Simulation summary

With BEEF-vdW (Quantum ESPRESSO), we obtain for oxygen on Pt(111) at +2% strain a O adsorption energy at 1/4 ML of -1.24 eV, a O adsorption energy from 1/4 to 1/2 ML of -0.778 eV, a change in work function at 1/4 ML of 0.21 eV and a upright O vibration at 1/4 ML of 402 cm⁻¹. With HSE06 (our DFT code), we obtain for oxygen on Ir(111) at +2.6% strain a O adsorption energy at 1/4 ML of -1.48 eV and a change in work function at 1/4 ML of 0.22 eV. Calculations on an oxygen adlayer on a Ni(111) slab strained by -3% with the mean of r²SCAN and BEEF-vdW yield a O adsorption energy at 1/4 ML of -2.22 eV, a O adsorption energy from 1/4 to 1/2 ML of -1.02 eV, a O adsorption energy from 1/2 to 1 ML of 0.671 eV, a change in work function at 1/4 ML of 0.95 eV, a upright O vibration at 1/4 ML of 534 cm⁻¹ and an energy of swapping the top two layers under oxygen of 0.00 eV/atom. Calculations on oxygen on Re(0001) with r²SCAN (our DFT code) yield a O adsorption energy at 1/4 ML of -3.86 eV, a O adsorption energy from 1/4 to 1/2 ML of -3.83 eV, a change in work function at 1/4 ML of 0.14 eV and a upright O vibration at 1/4 ML of 542 cm⁻¹.